Simulation summary

With PBEsol, we obtain for tetragonal CaRu₂SiP in I4mm, #107 a lowest optical phonon frequency at Γ (imaginary shown as negative) of 174.9 cm⁻¹, a basal-plane ρ_e-ph at 300 K of 26.57 μΩ·cm, a ρ_ph(300 K) along c of 21.78 μΩ·cm, an electron-phonon mass enhancement parameter λ of 0.357 and a mean free path l_e of conduction electrons at 300 K of 6.309 nm.
Calculations on LiIrBi2O6 in R3 (-3.6% biaxial strain in the (11-20) plane) with PET-OMat-S (machine-learned potential) yield a lowest optical phonon frequency at Γ (imaginary shown as negative) of 90.59 cm⁻¹.